zinc-blende InP in F-43m, O on P's site next to Si on In's site, charge +2, Cs symmetry, local vibrational mode: the highest of 7 found about its light atoms, mainly a stretch of Si-O; RPBE at r2SCAN's lattice (remark: the defect has a further local mode, which wasn't calculated); harmonic frequency calculated in the 64-atom host supercell with one k-point 815 cm^-1
solution-phase oxidation by HO2⁻ of the Si–Ge linkage in Si(GeH3)(OH)2–GeH3 (a cluster mimicking SiGe, with water as solvent), +1 explicit H2O, [etchant] = 1 M, multi-step oxidation mechanism; B3LYP-D4/C-PCM (remark: this method missed its lab check; with so few waters the barrier may be far off; ωB97M-V's barriers for Ge and SiGe are far above those from measured etch rates); Gibbs free energy rise ΔG (25 °C, between the two barrier-defining points of ωB97M-V) 37.4 kJ mol⁻¹
zinc-blende gallium monoarsenide, Pt interstitial defect (Pt_i), net magnetization 1 μB (q = +1), 0 μB (q = 0); HISS (remark: from an extrapolated curve; such barriers missed their lab check, and real ones can be far lower); classical barrier to hole trapping by the defect in charge state 0, from configuration-coordinate curves 0.04 eV
Si(100)-(2×1), with one F on each dimer atom, Zr atom (in C8H24N4Zr; bonded to 4 N, and to 2 F of the surface) of reacted Zr(NMe2)4 (split into C4H12F2N2Zr (with F2 from the slab, with no bond to the surface) and 2 × C2H6N (on Si)), coverage 0.85 per nm²; HSE06 ΔSCF on r2SCAN+rVV10 geometries (remark: not checked against measurements; other products may be lower; less sure for a transition metal in a compound); ΔBE(Zr 3d5/2) relative to Zr bonded to 4 N in gas-phase Zr(NMe2)4 1.53 eV
wurtzite gallium mononitride, Mg–Mn defect pair (Mg_Ga–Mn_Ga), net charge 0, electron spin 3/2, roughly Cs local symmetry; r2SCAN on HSE06 geometries; N↑ − N↓ summed over all Ga atoms 0.12 electrons; N↑ − N↓ summed over all Mg atoms 0.00 electrons; N↑ − N↓ summed over all Mn atoms 2.88 electrons; N↑ − N↓ summed over all N atoms -0.01 electrons
an O vacancy with added N near the interface of SiO2 on the polar faces of 4H-SiC, 0.9 Å into the amorphous SiO2 from interface 1, the Si face, (0001), of 4H-SiC against SiO2; HSE06 (remark: one site in one model; this method missed its lab check); isotropic 14N hyperfine parameter at the most spin-polarized atom in charge state 0 23.7 MHz
amorphous In-Ga-Zn-O (In:Ga:Zn = 1:3:6), O atom (neighbours Ga at 1.90 Å (which has 4 O), Zn at 1.97 Å (4 O), Zn at 2.03 Å (3 O), In at 2.17 Å (5 O); 2.61 Å from the defect) at an O vacancy (charge 0; the missing O was bonded to 1 Ga and 3 Zn; nearest metals Ga at 1.6 Å, Zn at 1.7 Å, Zn at 1.8 Å, Zn at 2.7 Å and Zn at 3.0 Å), 1 eV line broadening, absolute energy scale set by the measured peak of ZnO; r2SCAN with half a core hole (remark: not checked against measurements; a learned potential made the glass); peak absorption cross section at the oxygen K edge (1st peak out of 3) 1.39 Mb; O K-edge XAS intensity at the top of peak 2 of 3 (as a cross section) 0.94 Mb; O K-edge XANES intensity at the top of peak 3 of 3 (as a cross section) 0.50 Mb
clean (111) surface of platinum, C atom (in C3NiO3; bonded to O and Ni) of the adsorbed product of the step Ni(CO)4 → Ni(CO)3* + CO*, adsorption density 0.94 nm⁻²; r2SCAN ΔSCF on r2SCAN+rVV10 geometries (remark: not checked against measurements; the program warned about the relaxation's electronic state; the product may have lower forms); C 1s BE shift (adsorbate-free surface WF added, ref. C bound to O and Ni in Ni(CO)4 gas) -2.16 eV; initial-state part of the C 1s shift (relative to C bonded to O and Ni in gaseous Ni(CO)4, after adding the adsorbate-free surface's work function) 0.53 eV; final-state (screening) part of the C 1s shift (relative to C bonded to O and Ni in gaseous Ni(CO)4, after adding the adsorbate-free surface's work function) -2.69 eV
gas-phase dissociative ionization e⁻ + SbH(iPr)2 → Sb(iPr)2 + H⁺ + 2 e⁻; B2GP-PLYP-D3(BJ)//ωB97X-D3(BJ) (remark: not checked against measurements); thermochemical reaction threshold ΔE(0 K) 16.32 eV
amorphous In-Ga-Zn oxide (In:Ga:Zn = 4:1:1), O atom (bonded to 1 In, 1 Ga and 1 Zn; to 2 In and 1 Ga without the defect; 2.21 Å from the defect) at an O vacancy holding one H (charge +1; as H on metal; the missing O was bonded to 2 In, 1 Ga and 1 Zn; nearest metals Ga at 1.6 Å, Zn at 2.1 Å, In at 2.4 Å, In at 2.5 Å and Ga at 3.2 Å); HSE06 on r2SCAN geometries (remark: such values missed their lab check; a learned potential made the glass); ¹⁷O quadrupolar coupling constant C_Q -5.06 MHz
As dangling bond (backed by two Ga and one Al) with added NH2 near the interface of Al2O3 on As-terminated GaAs(001), bottom As-terminated (001) GaAs/Al2O3 interface #2, site 1.0 Å into GaAs; TASK (remark: one site in one model; shallow levels aren't counted; a lower structure may be missing; the passivant also bonds to other atoms); stable charge state across the GaAs band gap 0.00 e
low quartz (silicon(IV) oxide), Ge–H defect pair (Ge_Si–H_i), net magnetization 1 μB (q = 0), 0 μB (q = -1); DD-r2SCAN (remark: it has rearranged away from the named sites; one charge is never the lowest (negative U); such values missed their lab check); FWHM at 0 K of the luminescence from electron capture by a centre of charge 0 0.57 eV; spectral width of the emission at T = 0 K (h⁺ capture, initial q = -1) 0.57 eV
O vacancy near the interface of SiO2 on a Si0.5Ge0.5(001) layer strained to the Si lattice, 5.7 Å into the amorphous SiO2 from interface 1, total charge 0, reaction: Si-Si + HF → Si-F + H-Si; RPBE (remark: one path at one site in one model; the reactants have a lower arrangement; not checked against measurements); initial-state energy relative to the isolated neutral site and gas-phase HF 0.57 eV
amorphous phase of GeO2, reaction Ge-O + CH3OH → Ge-OCH3 + H-O of one molecule with one Ge-O bond, a single typical 1.74 Å bond between the attacked Ge (bound to 4 O) and the leaving O (bound to 2 Ge, bond angle 126°); r2SCAN+rVV10 (remark: barely checked against measurements; a learned potential made the glass; other bonds change too; probably about 0.2 eV too low, to judge by coupled cluster on molecules; the highest of 2 saddles; includes the molecule's move from another atom, where it may react more easily); activation barrier ΔE‡ referenced to the molecule's most stable precursor state at the bond 1.40 eV
InGaZnO4 (amorphous, quench rate = 3 K/ps), O atom (bonded to 2 In, 1 Ga and 1 Zn; 2.97 Å from the defect) at interstitial H (charge -1; as a hydroxyl; nearest metals Zn at 2.5 Å, In at 2.6 Å, In at 2.7 Å, In at 2.7 Å and In at 2.7 Å); r²SCAN (remark: not checked against measurements; a learned potential made the glass; metals trap two of the electrons, and in HSE06 such forms are almost never as stable as charge +1; includes a lasting rearrangement of the glass; without the cell's charged background, about 0.2 eV higher per unit of positive charge; with the core hole its sign may differ); initial-state O 1s core-level shift (CLS) from the mean O binding energy in the defect-free film 0.21 eV; ΔE_B(O 1s, initial state) with respect to the same site in the defect-free cell 0.12 eV
amorphous In-Ga-Zn-O (In:Ga:Zn = 2:1:2), Ga atom (bonded to 5 O; 3.89 Å from the defect) at interstitial H (charge +1; as a hydroxyl; nearest metals Ga at 2.4 Å, Zn at 2.4 Å, Ga at 2.9 Å, Zn at 3.0 Å and In at 3.3 Å); r²SCAN (remark: such values missed their lab check; a learned potential made the glass); ⁷¹Ga C_Q -17.9 MHz; EFG tensor asymmetry 0.27